Calculated properties

Q: What does PBEsol give for the band of the Si-O stretch of OH bonded to Si (mixed with the motion of the slab's own bonds; the higher in wavenumber of 2 such; 2 modes per cell) at the reacting site after the step O-H* + SiMe3(NMe2) → O-SiMe2(NMe2)* + CH4 on SiO2 (amorphous, surface OH: 4.1 nm⁻²) (1.5 nm² surface cell) (remark: one small patch, and a learned potential made the glass; the product may have lower forms)?
A: The d_avg of the bonds involved in the stretching mode is 1.610 Å.

Task: estimate the r2SCAN+rVV10 result for the band of the antisymmetric C-H stretch of CH3 bonded to Si (6 modes per cell) at the reacting site after the step SiMe3(NMe2) → SiMe3* + NMe2* on pristine Si(100) in the p(2×2) asymmetric-dimer structure (1.2 nm² surface cell) (remark: the product may have lower forms).
Answer: d_avg of the bonds involved in the stretching mode 1.094 Å and bond-projected interatomic force constant in Cartesian coordinates 30.0 eV/Å²